First-principles data

When the reaction SiH3* → SiH2* + H* (decomposition of an adsorbed fragment; the group's H moves to a surface Si atom that is three or more bonds from its site, and its Si atom bonds to a surface Si atom that is two bonds from its site) at the two atoms of one dimer (Si-SiH3 and Si-H) on otherwise clean Si(001)-2×1 with an in-plane strain of +1.5% (2.44 nm² cell) is calculated with rev-vdW-DF2//r²SCAN+rVV10 (remark: r2SCAN+rVV10 missed its lab check on barriers; a bare dimer is flat rather than buckled in some state; a lower path may exist; a spin crossing wasn't calculated; on this stretched face a flat dimer may be lower), the forward reaction barrier, E<sub>a</sub>,fwd is 1.01 eV and the activation energy of the reverse reaction is 1.38 eV.
When the reaction SnCl4(g) + H* → SnCl3* + HCl(g) (exchange with a surface group; the two bonds swap partners) at a surface Ge atom next to Si on hydrogen-covered silicon (001) 2×1 surface (2.36 nm² cell) is calculated with RPBE//r²SCAN+rVV10 (remark: not checked against measurements; a lower path may exist), the activation energy from the adsorbed state is 1.56 eV, the energy of the transition state above the separated reactants is 1.95 eV, the E<sub>a</sub>,rev (from adsorbed products) is 1.85 eV and the energetic span δE, max(E<sub>j</sub> − E<sub>i</sub>) with state j after state i, desorption included is 1.95 eV.